DFT results

We ran PET-OMat-S (machine-learned potential) on Cu substituting for Pt (10-fold site) in orthorhombic MoPt2Si3 [Pmc21, no. 26] (1 in 8) and found that its substitution energy is 1.3 eV.
We ran LDA on monoclinic TiMnO4 (001) [P2/c, no. 13] (7.3 Å film) (remark: not the ground state; doubtful: it includes the strain energy of another functional's geometry) and found that its surface energy is 1.7 J/m².
We ran PBEsol on Ca2ScRh7P3 [I-4m2] and found that its density of states within about 0.4 eV of the Fermi level is 0.615 states/eV per atom.
When orthorhombic CaIn2SnBi2 [Pmc21, no. 26] is calculated with PBEsol, the lowest optical phonon at the zone centre (negative if imaginary) is 29.18 cm⁻¹.
When Cu2SiTe3 [Imm2] is calculated with r2SCAN, the lattice constant a is 4.232 Å, the lattice constant b is 12.50 Å, the lattice constant c is 5.906 Å, the density is 5.721 g/cm³, the mean distance to the nearest neighbour is 2.538 Å and the shortest distance between two atoms is 2.520 Å. As measured, Cu2SiTe3 (cubic) has a density of 5.47 g/cm³ (possibly tetragonal).
When N substituting for C (site 3 of 8) in trigonal Ta3Si5C8 [P3m1, no. 156] (3.12% N) is calculated with PBEsol, the density of states within about 0.4 eV of the Fermi level is 0.314 states/eV per atom.
When Zn substituting for Si in Mn5Si3-type Zr5Si3 [P63/mcm] (1 in 12) is calculated with r2SCAN, the density of states within about 0.4 eV of the Fermi level is 0.499 states/eV per atom.
We ran r2SCAN on orthorhombic ZrTiNi2InSb [Fdd2, no. 43] (remark: doubtful) and found that its electron effective mass is 0.65 electron masses.